Relaxed structures from a DFT study of Hf on Mo's site beside an adatom of H in free-standing monolayer 2H-MoSe2

They can include metastable forms and reference structures, such as a clean host or a free molecule. Learned potentials proposed many of the starting structures, and made any amorphous part.

A slab (HHfMo35Se72, charge +1, net moment 2 μB), relaxed in r2SCAN+rVV10:
109
Lattice="19.822 0 0 -9.911 17.1663 0 0 0 19" pbc="T T F"
Se 3.313 1.901 7.719
Se 6.612 1.908 7.696
Se 9.913 1.906 7.68
Se 13.213 1.905 7.679
Se 16.527 1.901 7.703
Se 0.004 1.991 7.675
Se -1.657 4.81 7.67
Se 1.668 4.792 7.687
Se 4.965 4.768 7.69
Se 8.264 4.765 7.683
Se 11.564 4.766 7.681
Se 14.866 4.768 7.679
Se -3.307 7.639 7.681
Se 0.004 7.639 7.682
Se 3.308 7.635 7.679
Se 6.61 7.626 7.682
Se 9.915 7.625 7.683
Se 13.215 7.626 7.68
Se -4.951 10.487 7.686
Se -1.653 10.493 7.681
Se 1.647 10.491 7.678
Se 4.952 10.482 7.679
Se 8.262 10.48 7.689
Se 11.564 10.484 7.696
Se -6.599 13.332 7.707
Se -0.004 13.349 7.681
Se 3.296 13.341 7.682
Se 6.593 13.323 7.685
Se 9.919 13.345 7.718
Se -3.309 13.353 7.699
Se -8.168 16.158 7.684
Se -4.936 16.213 7.708
Se -1.648 16.208 7.686
Se 1.641 16.208 7.681
Se 4.915 16.194 7.67
Se 8.188 16.164 7.675
Mo 9.91 0.001 9.342
Mo -1.663 2.945 9.347
Mo 8.27 2.86 9.345
Mo 11.565 2.857 9.339
Mo 14.862 2.862 9.34
Mo -3.308 5.734 9.34
Mo 0.002 5.736 9.344
Mo 3.315 5.738 9.346
Mo 6.616 5.723 9.343
Mo 9.913 5.719 9.34
Mo 13.218 5.721 9.339
Mo -1.651 8.588 9.34
Mo 1.657 8.59 9.34
Mo 4.956 8.581 9.341
Mo 8.261 8.573 9.343
Mo 11.568 8.572 9.345
Mo 14.864 8.581 9.342
Mo -3.3 11.438 9.348
Mo -0.002 11.444 9.341
Mo 3.299 11.435 9.34
Mo 6.598 11.424 9.345
Mo -1.646 14.303 9.348
Mo 1.646 14.3 9.34
Mo 4.943 14.294 9.344
Mo 6.527 17.131 9.346
Mo 3.29 17.162 9.34
Mo 3.364 0.008 9.392
Mo 6.633 -0.001 9.357
Mo 1.685 2.91 9.363
Mo 4.967 2.869 9.36
Mo -6.595 11.421 9.358
Mo 9.908 11.429 9.359
Mo 8.23 14.248 9.361
Mo 11.585 14.246 9.391
Mo -4.953 14.302 9.367
Hf -9.872 17.145 9.353
Se 3.324 1.933 11.029
Se 6.627 1.915 11.011
Se 9.919 1.907 11.003
Se 13.212 1.906 10.999
Se 16.519 1.905 10.985
Se 0.001 2.029 11.041
Se -1.663 4.818 11.016
Se 1.668 4.811 11.014
Se 4.968 4.784 11.008
Se 8.268 4.768 11.002
Se 11.565 4.766 10.997
Se 14.864 4.769 10.999
Se -3.305 7.637 11
Se 0.004 7.644 11
Se 3.307 7.64 11.004
Se 6.609 7.627 11.002
Se 9.914 7.62 11.002
Se 13.217 7.62 11.003
Se -4.942 10.473 11.011
Se -1.647 10.488 11.004
Se 1.648 10.491 11.001
Se 4.946 10.479 11.004
Se 8.251 10.469 11.008
Se 11.564 10.467 11.011
Se -6.574 13.294 11.037
Se -3.291 13.343 11.012
Se 0.003 13.346 11.004
Se 3.292 13.339 11
Se 6.577 13.314 11.014
Se 9.898 13.319 11.028
Se 8.153 16.149 11.038
Se -4.89 16.211 11.037
Se -1.631 16.207 11.011
Se 1.643 16.208 11
Se 4.906 16.194 11.016
Se -8.044 16.088 11.175
H -9.408 16.889 11.33

A slab (HHfMo35Se72, charge +1), relaxed in r2SCAN+rVV10:
109
Lattice="19.822 0 0 -9.911 17.1663 0 0 0 19" pbc="T T F"
Se 3.309 1.899 7.75
Se 6.609 1.912 7.724
Se 9.916 1.91 7.709
Se 13.21 1.907 7.708
Se 16.511 1.914 7.709
Se 0.019 1.995 7.681
Se -1.657 4.784 7.719
Se 1.668 4.803 7.709
Se 4.966 4.772 7.714
Se 8.264 4.767 7.711
Se 11.562 4.771 7.704
Se 14.867 4.775 7.707
Se -3.303 7.642 7.701
Se 0.005 7.642 7.705
Se 3.309 7.637 7.71
Se 6.611 7.63 7.71
Se 9.917 7.629 7.711
Se 13.217 7.628 7.708
Se -4.948 10.489 7.712
Se -1.65 10.494 7.709
Se 1.65 10.496 7.706
Se 4.955 10.488 7.711
Se 8.263 10.483 7.715
Se 11.562 10.49 7.724
Se -6.589 13.333 7.725
Se 3.299 13.347 7.707
Se 6.591 13.326 7.713
Se -3.305 13.356 7.727
Se 0.002 13.354 7.71
Se -8.171 16.165 7.733
Se -4.926 16.21 7.724
Se -1.645 16.212 7.713
Se 1.645 16.211 7.704
Se 4.943 16.214 7.721
Se 8.197 16.158 7.68
Se 9.923 13.354 7.752
Mo 6.631 -0.001 9.384
Mo 9.915 0.001 9.37
Mo 13.193 -0.001 9.368
Mo 16.5 0.024 9.377
Hf 19.803 0.013 9.375
Mo 1.67 2.925 9.386
Mo 4.962 2.876 9.386
Mo 8.27 2.861 9.373
Mo 11.566 2.868 9.366
Mo 14.861 2.866 9.368
Mo 18.143 2.871 9.375
Mo -3.31 5.747 9.366
Mo 0.011 5.746 9.37
Mo 3.319 5.735 9.373
Mo 6.616 5.727 9.371
Mo 9.915 5.723 9.368
Mo 13.213 5.72 9.365
Mo -4.952 8.584 9.368
Mo -1.65 8.586 9.367
Mo 1.655 8.594 9.368
Mo 4.958 8.585 9.37
Mo 8.262 8.577 9.371
Mo 11.571 8.578 9.372
Mo -6.591 11.428 9.383
Mo -3.297 11.44 9.374
Mo 0.001 11.447 9.368
Mo 3.299 11.442 9.369
Mo 6.607 11.429 9.375
Mo 9.903 11.434 9.387
Mo -8.213 14.234 9.418
Mo -4.953 14.307 9.394
Mo -1.642 14.306 9.375
Mo 1.653 14.307 9.369
Mo 4.943 14.289 9.373
Mo 8.22 14.264 9.389
Mo -6.519 17.164 9.416
Se 3.318 1.928 11.048
Se 6.623 1.918 11.036
Se 9.922 1.911 11.029
Se 13.208 1.909 11.026
Se 16.501 1.922 11.038
Se -1.663 4.794 11.02
Se 1.667 4.82 11.043
Se 4.969 4.786 11.038
Se 8.268 4.77 11.029
Se 11.564 4.771 11.027
Se 14.866 4.778 11.024
Se -3.302 7.64 11.03
Se 0.003 7.646 11.03
Se 3.308 7.642 11.029
Se 6.61 7.631 11.03
Se 9.917 7.624 11.029
Se 13.22 7.623 11.027
Se -4.938 10.475 11.037
Se -1.645 10.489 11.029
Se 1.649 10.495 11.03
Se 4.949 10.485 11.03
Se 8.253 10.472 11.039
Se 11.565 10.475 11.035
Se -3.287 13.345 11.036
Se 3.294 13.345 11.032
Se 6.575 13.318 11.045
Se 0.008 13.35 11.03
Se -1.628 16.21 11.038
Se 1.647 16.211 11.032
Se 4.931 16.215 11.023
Se 0.01 2.03 11.078
Se -6.563 13.294 11.071
Se 9.904 13.33 11.051
Se 8.162 16.148 11.083
Se -4.882 16.207 11.072
Se -8.053 16.094 11.177
H -9.447 16.886 11.32

A slab (HHfMo35Se72, charge +1), relaxed in r2SCAN+rVV10:
109
Lattice="19.822 0 0 -9.911 17.1663 0 0 0 19" pbc="T T F"
Se -8.174 16.149 7.143
Se 3.325 1.915 7.191
Se 6.619 1.906 7.195
Se 9.909 1.907 7.197
Se 13.211 1.908 7.212
Se 16.512 1.906 7.225
Se -0.008 2.011 7.157
Se -1.664 4.81 7.19
Se 1.666 4.789 7.204
Se 4.962 4.775 7.195
Se 8.264 4.769 7.193
Se 11.56 4.765 7.201
Se 14.857 4.773 7.199
Se -3.305 7.636 7.198
Se 0.001 7.64 7.192
Se 3.307 7.639 7.189
Se 6.609 7.624 7.197
Se 9.909 7.624 7.199
Se 13.215 7.627 7.197
Se -4.948 10.483 7.197
Se -1.646 10.492 7.193
Se 1.652 10.488 7.195
Se 4.949 10.479 7.197
Se 8.26 10.481 7.212
Se 11.567 10.474 7.201
Se -6.585 13.321 7.201
Se -3.293 13.342 7.193
Se 0 13.348 7.195
Se 3.302 13.347 7.21
Se 6.584 13.316 7.194
Se 9.912 13.332 7.222
Se -4.932 16.21 7.206
Se -1.641 16.206 7.191
Se 1.642 16.209 7.201
Se 4.907 16.199 7.188
Se 8.195 16.177 7.262
Hf 0.124 0.048 8.856
Mo 3.334 0.024 8.858
Mo 9.908 -0.001 8.858
Mo -1.66 2.935 8.865
Mo 1.691 2.875 8.857
Mo 4.968 2.865 8.855
Mo 8.262 2.866 8.855
Mo 11.554 2.857 8.861
Mo 14.862 2.876 8.868
Mo -0.006 5.744 8.856
Mo 3.318 5.747 8.854
Mo 6.614 5.717 8.855
Mo 9.91 5.719 8.857
Mo 13.211 5.725 8.859
Mo 16.508 5.732 8.859
Mo -4.954 8.582 8.857
Mo -1.649 8.591 8.855
Mo 1.654 8.583 8.854
Mo 4.954 8.579 8.857
Mo 8.256 8.572 8.86
Mo 11.564 8.57 8.859
Mo -3.295 11.438 8.856
Mo 0.003 11.443 8.855
Mo 3.3 11.432 8.859
Mo 6.587 11.424 8.868
Mo 9.925 11.425 8.869
Mo 13.224 11.422 8.861
Mo 8.212 14.18 8.886
Mo -8.222 14.262 8.87
Mo -4.936 14.286 8.858
Mo -1.648 14.302 8.856
Mo 1.642 14.302 8.86
Mo 4.956 14.304 8.869
Mo -3.275 17.162 8.855
Mo 3.284 17.156 8.87
Mo 6.465 17.162 8.881
Se 8.195 16.169 10.427
Se 3.329 1.918 10.522
Se 6.619 1.906 10.514
Se 9.903 1.907 10.518
Se 13.202 1.914 10.521
Se 16.51 1.926 10.518
Se -1.661 4.819 10.53
Se 1.669 4.792 10.507
Se 4.962 4.775 10.513
Se 8.262 4.768 10.517
Se 11.558 4.768 10.517
Se 14.856 4.783 10.524
Se -3.303 7.639 10.516
Se 0.002 7.642 10.518
Se 3.305 7.637 10.52
Se 6.606 7.619 10.516
Se 9.91 7.621 10.518
Se 13.217 7.628 10.519
Se -4.944 10.481 10.519
Se -1.645 10.491 10.517
Se 1.648 10.485 10.517
Se 4.94 10.469 10.524
Se 8.258 10.471 10.519
Se 11.575 10.467 10.524
Se -6.574 13.317 10.525
Se -3.29 13.342 10.519
Se -0.004 13.345 10.518
Se 3.292 13.34 10.516
Se 9.93 13.318 10.529
Se -4.927 16.211 10.507
Se -1.644 16.206 10.52
Se 1.629 16.206 10.523
Se -0.003 2.019 10.562
Se 6.565 13.295 10.552
Se -8.161 16.154 10.58
Se 4.884 16.192 10.559
H 7.869 15.989 11.857

A slab (HHfMo35Se72, charge +1), relaxed in HSE06:
109
Lattice="19.6876 0 0 -9.8438 17.05 0 0 0 19" pbc="T T F"
Se -1.645 4.803 7.641
Se -8.116 16.052 7.647
Se 4.861 16.073 7.641
Se 3.299 1.898 7.702
Se 6.573 1.897 7.68
Se 9.843 1.896 7.665
Se 13.127 1.896 7.665
Se 16.436 1.877 7.706
Se -0.001 1.994 7.686
Se 4.93 4.739 7.68
Se 8.207 4.738 7.667
Se 11.486 4.735 7.669
Se 14.765 4.733 7.666
Se 1.661 4.761 7.683
Se -3.286 7.589 7.67
Se 0.003 7.593 7.67
Se 3.286 7.589 7.663
Se 6.566 7.576 7.67
Se 9.844 7.573 7.667
Se 13.123 7.578 7.665
Se -4.921 10.419 7.672
Se -1.646 10.428 7.667
Se 1.636 10.422 7.668
Se 4.914 10.409 7.663
Se 8.204 10.41 7.68
Se 11.487 10.409 7.68
Se -6.568 13.249 7.705
Se 3.269 13.25 7.67
Se 6.551 13.23 7.683
Se 9.849 13.244 7.702
Se -3.292 13.267 7.685
Se -0.011 13.26 7.667
Se -4.914 16.113 7.705
Se -1.64 16.102 7.672
Se 1.628 16.1 7.67
Se 8.116 16.054 7.686
Mo 6.59 0.005 9.337
Mo 9.841 0.004 9.321
Mo 13.12 -0.001 9.319
Mo 4.941 2.847 9.341
Mo 8.215 2.849 9.324
Mo 11.486 2.835 9.318
Mo 14.765 2.841 9.32
Mo 1.695 2.883 9.348
Mo -1.638 2.982 9.33
Mo -3.283 5.688 9.319
Mo -0.008 5.702 9.326
Mo 3.293 5.715 9.327
Mo 6.573 5.685 9.323
Mo 9.846 5.682 9.319
Mo 13.132 5.685 9.318
Mo -1.641 8.539 9.32
Mo 1.646 8.531 9.32
Mo 4.92 8.526 9.321
Mo 8.206 8.515 9.323
Mo 11.484 8.511 9.324
Mo 14.76 8.525 9.321
Mo 6.541 11.34 9.327
Mo 9.848 11.347 9.341
Mo 13.134 11.34 9.337
Mo -3.282 11.365 9.328
Mo -0.005 11.369 9.32
Mo 3.278 11.358 9.32
Mo 8.194 14.141 9.348
Mo -4.92 14.207 9.348
Mo -1.64 14.209 9.328
Mo 1.628 14.201 9.32
Mo 4.9 14.205 9.325
Mo 6.442 16.977 9.329
Mo 3.315 0.028 9.374
Mo 11.476 14.165 9.374
Hf -9.767 17.006 9.358
Se 16.426 1.882 10.944
Se 3.315 1.931 11.01
Se 6.59 1.904 10.986
Se 9.849 1.897 10.975
Se 13.124 1.897 10.972
Se -0.007 2.039 11.011
Se 8.212 4.741 10.976
Se 11.487 4.734 10.966
Se 14.763 4.735 10.971
Se -1.652 4.814 11.007
Se 1.661 4.784 10.984
Se 4.936 4.756 10.979
Se -3.285 7.588 10.968
Se 0.002 7.599 10.973
Se 3.285 7.596 10.981
Se 6.565 7.576 10.973
Se 9.844 7.567 10.975
Se 13.125 7.572 10.975
Se -4.911 10.404 10.983
Se -1.639 10.424 10.977
Se 1.636 10.422 10.972
Se 4.908 10.406 10.981
Se 8.193 10.397 10.979
Se 11.49 10.391 10.986
Se -6.541 13.207 11.001
Se 3.263 13.248 10.973
Se 6.531 13.219 10.983
Se 9.829 13.214 11.01
Se -3.272 13.256 10.986
Se -0.004 13.257 10.977
Se 8.074 16.036 11.01
Se -4.864 16.11 11.002
Se -1.622 16.101 10.983
Se 1.629 16.1 10.968
Se 4.848 16.073 11.007
Se -7.979 15.973 11.174
H -9.329 16.754 11.359

A slab (HHfMo35Se72, charge +1, net moment 2 μB), relaxed in HSE06:
109
Lattice="19.6876 0 0 -9.8438 17.05 0 0 0 19" pbc="T T F"
Se 3.293 1.897 7.724
Se 6.57 1.898 7.695
Se 9.843 1.897 7.679
Se 13.12 1.897 7.678
Se 16.413 1.897 7.707
Se 0 1.999 7.665
Se 4.928 4.739 7.694
Se 8.207 4.737 7.682
Se 11.484 4.737 7.682
Se 14.762 4.742 7.682
Se -1.648 4.787 7.674
Se 1.656 4.758 7.699
Se -3.286 7.589 7.687
Se 0.001 7.588 7.689
Se 3.282 7.584 7.682
Se 6.563 7.573 7.683
Se 9.846 7.575 7.686
Se 13.124 7.577 7.683
Se -4.921 10.416 7.695
Se -1.645 10.423 7.686
Se 1.633 10.419 7.681
Se 4.913 10.407 7.681
Se 8.204 10.408 7.686
Se 11.485 10.413 7.698
Se -6.537 13.234 7.699
Se 6.526 13.221 7.667
Se -3.286 13.265 7.704
Se -0.008 13.259 7.682
Se 3.266 13.252 7.681
Se 9.85 13.258 7.723
Se -8.1 16.036 7.696
Se 8.118 16.047 7.682
Se -4.903 16.109 7.712
Se -1.635 16.101 7.684
Se 1.626 16.101 7.677
Se 4.871 16.085 7.66
Hf 0.051 0.021 9.342
Mo 6.593 0.001 9.349
Mo 9.844 0.002 9.333
Mo 8.213 2.847 9.337
Mo 11.483 2.84 9.331
Mo 14.755 2.848 9.334
Mo -1.656 2.941 9.346
Mo -3.288 5.697 9.339
Mo -0.003 5.699 9.345
Mo 3.292 5.707 9.344
Mo 6.572 5.686 9.338
Mo 9.845 5.681 9.334
Mo 13.124 5.686 9.335
Mo -1.642 8.534 9.339
Mo 1.644 8.532 9.337
Mo 4.922 8.521 9.335
Mo 8.2 8.519 9.337
Mo 11.488 8.517 9.341
Mo 14.76 8.522 9.341
Mo -3.278 11.363 9.346
Mo -0.004 11.367 9.336
Mo 3.273 11.36 9.332
Mo 6.552 11.35 9.336
Mo 8.127 14.134 9.343
Mo -1.635 14.211 9.342
Mo 1.631 14.207 9.331
Mo 4.908 14.197 9.332
Mo 3.264 17.046 9.329
Mo 6.462 17.015 9.335
Mo 3.344 0.021 9.391
Mo 1.679 2.883 9.365
Mo 4.938 2.851 9.356
Mo 9.837 11.349 9.35
Mo -6.556 11.353 9.356
Mo -8.146 14.126 9.381
Mo -4.92 14.208 9.365
Se 3.311 1.931 11.022
Se 6.588 1.904 10.998
Se 9.85 1.897 10.986
Se 13.117 1.895 10.983
Se 16.402 1.895 10.968
Se -0.005 2.029 11.049
Se 8.211 4.739 10.989
Se 11.484 4.734 10.984
Se 14.758 4.739 10.989
Se -1.655 4.793 11.013
Se 1.658 4.779 11.003
Se 4.936 4.755 10.996
Se -3.285 7.587 10.991
Se 0.002 7.595 10.992
Se 3.284 7.593 10.995
Se 6.563 7.575 10.99
Se 9.842 7.569 10.988
Se 13.124 7.57 10.994
Se -4.911 10.402 10.999
Se -1.636 10.421 10.995
Se 1.637 10.422 10.989
Se 4.91 10.408 10.987
Se 8.191 10.401 10.994
Se 11.48 10.398 11
Se -6.516 13.201 11.04
Se 6.513 13.217 11.007
Se 9.822 13.241 10.996
Se -3.265 13.257 11
Se 0.002 13.259 10.99
Se 3.265 13.253 10.982
Se 8.085 16.033 11.005
Se -4.849 16.11 11.024
Se -1.616 16.102 10.997
Se 1.63 16.101 10.984
Se 4.863 16.085 11.002
Se -7.957 15.976 11.175
H -9.294 16.767 11.34

A slab (HHfMo35Se72, charge +1), relaxed in HSE06:
109
Lattice="19.6876 0 0 -9.8438 17.05 0 0 0 19" pbc="T T F"
Se -8.105 16.039 7.13
Se 3.308 1.9 7.219
Se 6.575 1.896 7.224
Se 9.839 1.895 7.223
Se 13.117 1.896 7.237
Se -0.002 2.019 7.205
Se 4.929 4.745 7.221
Se 8.204 4.736 7.219
Se 11.478 4.734 7.227
Se 14.754 4.742 7.219
Se -1.656 4.803 7.2
Se 1.66 4.769 7.225
Se -3.288 7.591 7.223
Se 0.002 7.596 7.217
Se 3.283 7.591 7.213
Se 6.561 7.573 7.223
Se 9.839 7.571 7.22
Se 13.121 7.577 7.22
Se -4.917 10.415 7.219
Se -1.639 10.426 7.219
Se 1.637 10.422 7.224
Se 4.909 10.405 7.22
Se 8.197 10.404 7.234
Se 11.487 10.401 7.227
Se -6.553 13.236 7.235
Se 6.54 13.22 7.23
Se 9.851 13.227 7.239
Se -3.276 13.258 7.224
Se -0.003 13.26 7.223
Se 3.273 13.254 7.238
Se -4.897 16.102 7.231
Se -1.634 16.098 7.222
Se 1.624 16.102 7.234
Se 4.849 16.08 7.211
Se 16.407 1.889 7.253
Se 8.114 16.061 7.311
Mo 3.318 0.024 8.878
Mo 6.586 -0.001 8.877
Mo 9.835 0.005 8.881
Mo 4.933 2.848 8.874
Mo 8.208 2.847 8.876
Mo 11.474 2.837 8.88
Mo 1.691 2.872 8.874
Mo 14.757 2.861 8.882
Mo -1.637 2.96 8.875
Mo -0.012 5.709 8.872
Mo 3.295 5.715 8.872
Mo 6.567 5.681 8.873
Mo 9.839 5.682 8.874
Mo 13.124 5.686 8.875
Mo 16.393 5.692 8.873
Mo -1.639 8.536 8.872
Mo 1.643 8.529 8.873
Mo 4.915 8.522 8.875
Mo 8.202 8.511 8.877
Mo 11.481 8.509 8.875
Mo 14.76 8.527 8.873
Mo 6.534 11.335 8.885
Mo 9.851 11.341 8.886
Mo 13.136 11.341 8.879
Mo -3.278 11.362 8.875
Mo -0.002 11.369 8.876
Mo 3.278 11.354 8.88
Mo 8.182 14.074 8.905
Mo -4.91 14.199 8.878
Mo -1.637 14.206 8.878
Mo 1.627 14.204 8.883
Mo 4.911 14.209 8.892
Mo 11.49 14.165 8.889
Hf -9.669 17.045 8.874
Mo 3.263 17.044 8.893
Mo 6.395 17.025 8.897
Se 8.128 16.046 10.425
Se 3.309 1.903 10.531
Se 6.573 1.898 10.526
Se 9.835 1.898 10.534
Se 13.112 1.908 10.533
Se 16.406 1.913 10.514
Se -0.004 2.026 10.545
Se 4.928 4.746 10.525
Se 8.203 4.738 10.529
Se 11.477 4.739 10.525
Se -1.654 4.808 10.546
Se 1.66 4.772 10.518
Se 14.754 4.752 10.533
Se -3.286 7.592 10.521
Se 0.001 7.595 10.527
Se 3.281 7.588 10.533
Se 6.559 7.57 10.526
Se 9.84 7.568 10.53
Se 13.123 7.577 10.528
Se -4.913 10.411 10.532
Se -1.64 10.422 10.529
Se 1.634 10.417 10.528
Se 4.903 10.395 10.539
Se 8.196 10.393 10.53
Se 11.495 10.392 10.532
Se -6.543 13.231 10.528
Se 3.264 13.245 10.532
Se 9.87 13.208 10.547
Se -3.275 13.255 10.53
Se -0.008 13.255 10.534
Se -4.894 16.103 10.523
Se -1.638 16.098 10.534
Se 1.611 16.099 10.536
Se 6.524 13.197 10.555
Se -8.094 16.045 10.631
Se 4.835 16.075 10.581
H 7.866 15.923 11.87

A slab (HHfMo35Se72, charge +1), relaxed in HSE06:
109
Lattice="19.6876 0 0 -9.8438 17.05 0 0 0 19" pbc="T T F"
Se 3.294 1.898 7.724
Se 6.571 1.898 7.697
Se 9.844 1.898 7.682
Se 13.121 1.898 7.682
Se 16.413 1.897 7.709
Se 0.001 1.999 7.664
Se 4.93 4.74 7.696
Se 8.208 4.738 7.685
Se 11.485 4.738 7.684
Se 14.763 4.743 7.684
Se -1.647 4.787 7.675
Se 1.657 4.759 7.7
Se -3.284 7.59 7.689
Se 0.003 7.59 7.69
Se 3.284 7.586 7.684
Se 6.565 7.575 7.685
Se 9.847 7.576 7.689
Se 13.126 7.578 7.685
Se -4.918 10.416 7.696
Se -1.643 10.425 7.687
Se 1.635 10.421 7.683
Se 4.915 10.408 7.684
Se 8.205 10.41 7.69
Se 11.487 10.413 7.699
Se -6.534 13.233 7.699
Se 6.527 13.222 7.669
Se -3.283 13.266 7.706
Se -0.006 13.26 7.685
Se 3.268 13.253 7.684
Se 9.851 13.26 7.725
Se -8.099 16.034 7.694
Se 8.12 16.048 7.682
Se -4.903 16.11 7.715
Se -1.634 16.102 7.687
Se 1.627 16.102 7.68
Se 4.873 16.087 7.663
Hf 0.05 0.017 9.343
Mo 9.845 0.004 9.336
Mo 8.214 2.848 9.34
Mo 11.484 2.841 9.334
Mo -1.653 2.939 9.346
Mo 14.758 2.85 9.336
Mo -3.287 5.697 9.34
Mo -0.002 5.701 9.345
Mo 3.293 5.708 9.345
Mo 6.573 5.687 9.34
Mo 9.846 5.682 9.337
Mo 13.126 5.687 9.337
Mo -1.64 8.535 9.341
Mo 1.645 8.533 9.339
Mo 4.923 8.522 9.338
Mo 8.201 8.52 9.34
Mo 11.49 8.518 9.343
Mo 14.762 8.522 9.342
Mo -3.276 11.364 9.348
Mo -0.002 11.369 9.339
Mo 3.274 11.361 9.335
Mo 6.553 11.352 9.339
Mo 8.127 14.133 9.347
Mo -1.634 14.212 9.345
Mo 1.632 14.208 9.335
Mo 4.911 14.2 9.335
Mo 3.265 17.047 9.333
Mo 6.461 17.019 9.337
Mo 3.341 0.022 9.392
Mo 6.593 0.002 9.352
Mo 1.68 2.882 9.364
Mo 4.939 2.852 9.357
Mo -6.553 11.352 9.357
Mo 9.84 11.351 9.352
Mo -8.141 14.125 9.382
Mo -4.919 14.207 9.366
Se 3.31 1.932 11.022
Se 6.588 1.905 11
Se 9.85 1.898 10.989
Se 13.119 1.896 10.986
Se 16.404 1.896 10.97
Se -0.004 2.026 11.046
Se 8.212 4.74 10.992
Se 11.485 4.735 10.986
Se 14.76 4.741 10.991
Se -1.653 4.793 11.012
Se 1.658 4.778 11.003
Se 4.936 4.756 10.997
Se -3.283 7.588 10.992
Se 0.004 7.595 10.993
Se 3.285 7.593 10.997
Se 6.564 7.576 10.992
Se 9.844 7.57 10.99
Se 13.126 7.571 10.996
Se -4.909 10.402 11.001
Se -1.635 10.422 10.997
Se 1.638 10.423 10.992
Se 4.911 10.409 10.989
Se 8.193 10.402 10.996
Se 11.483 10.399 11.002
Se -6.513 13.199 11.042
Se 6.515 13.219 11.011
Se 9.825 13.243 10.998
Se -3.263 13.257 11.002
Se 0.003 13.26 10.993
Se 3.267 13.254 10.985
Se 8.085 16.034 11.012
Se -4.851 16.111 11.024
Se -1.616 16.103 11
Se 1.631 16.102 10.987
Se 4.865 16.087 11.006
Se -7.959 15.973 11.174
H -9.338 16.693 11.337

A slab (HHfMo35Se72, net moment 1 μB), relaxed in HSE06:
109
Lattice="19.6876 0 0 -9.8438 17.05 0 0 0 19" pbc="T T F"
Se 3.292 1.894 7.716
Se 6.569 1.895 7.692
Se 9.843 1.895 7.679
Se 13.123 1.894 7.677
Se 16.421 1.886 7.712
Se 0.001 1.991 7.672
Se 4.927 4.737 7.691
Se 8.206 4.736 7.68
Se 11.485 4.736 7.679
Se 14.765 4.738 7.677
Se -1.646 4.789 7.663
Se 1.657 4.76 7.69
Se -3.285 7.591 7.679
Se 0.003 7.591 7.681
Se 3.284 7.587 7.677
Se 6.564 7.577 7.681
Se 9.845 7.575 7.68
Se 13.125 7.578 7.679
Se -4.919 10.419 7.685
Se -1.644 10.426 7.68
Se 1.636 10.422 7.678
Se 4.915 10.412 7.677
Se 8.205 10.414 7.691
Se 11.487 10.414 7.693
Se -6.562 13.248 7.713
Se 6.55 13.235 7.69
Se -3.29 13.265 7.697
Se -0.008 13.26 7.68
Se 3.271 13.252 7.68
Se 9.849 13.252 7.716
Se -8.108 16.048 7.67
Se -4.909 16.108 7.712
Se -1.639 16.1 7.684
Se 1.628 16.099 7.679
Se 4.873 16.081 7.662
Se 8.121 16.054 7.671
Mo 6.588 0.002 9.347
Mo 9.843 0 9.332
Mo 8.212 2.846 9.334
Mo 11.485 2.839 9.328
Mo 14.758 2.845 9.33
Mo -1.646 2.95 9.338
Mo -3.285 5.699 9.33
Mo -0.003 5.704 9.335
Mo 3.29 5.709 9.337
Mo 6.569 5.686 9.333
Mo 9.846 5.682 9.329
Mo 13.128 5.684 9.328
Mo -4.923 8.526 9.332
Mo -1.641 8.535 9.331
Mo 1.644 8.533 9.33
Mo 4.92 8.526 9.331
Mo 8.204 8.517 9.333
Mo 11.485 8.516 9.335
Mo 6.545 11.346 9.337
Mo 13.136 11.344 9.348
Mo -3.28 11.365 9.339
Mo -0.003 11.368 9.331
Mo 3.276 11.36 9.33
Mo -1.638 14.208 9.338
Mo 1.631 14.203 9.33
Mo 4.902 14.201 9.335
Hf -9.8 17.026 9.346
Mo 3.266 17.046 9.329
Mo 6.467 16.999 9.337
Mo 3.329 0.016 9.382
Mo 4.937 2.847 9.35
Mo 1.684 2.887 9.354
Mo 9.846 11.351 9.35
Mo 8.186 14.149 9.354
Mo -4.917 14.206 9.359
Mo 11.491 14.161 9.382
Se 3.304 1.926 11.012
Se 6.585 1.903 10.994
Se 9.85 1.896 10.982
Se 13.122 1.895 10.98
Se 16.413 1.89 10.957
Se -0.003 2.029 11.027
Se 8.21 4.74 10.983
Se 11.487 4.735 10.977
Se 14.763 4.738 10.98
Se -1.652 4.798 11.005
Se 1.656 4.779 10.993
Se 4.932 4.753 10.988
Se -3.283 7.589 10.981
Se 0.002 7.596 10.983
Se 3.284 7.594 10.988
Se 6.563 7.577 10.982
Se 9.844 7.57 10.983
Se 13.127 7.572 10.983
Se -4.91 10.405 10.993
Se -1.638 10.422 10.986
Se 1.636 10.422 10.982
Se 4.909 10.41 10.988
Se 8.193 10.402 10.988
Se 11.488 10.396 10.995
Se -6.537 13.209 11.014
Se 6.533 13.227 10.992
Se 9.827 13.225 11.013
Se -3.27 13.255 10.996
Se 0 13.257 10.986
Se 3.266 13.25 10.982
Se 8.086 16.04 11.025
Se -4.862 16.106 11.014
Se -1.621 16.099 10.993
Se 1.63 16.099 10.981
Se 4.863 16.082 11.004
Se -7.984 15.978 11.169
H -9.331 16.774 11.338
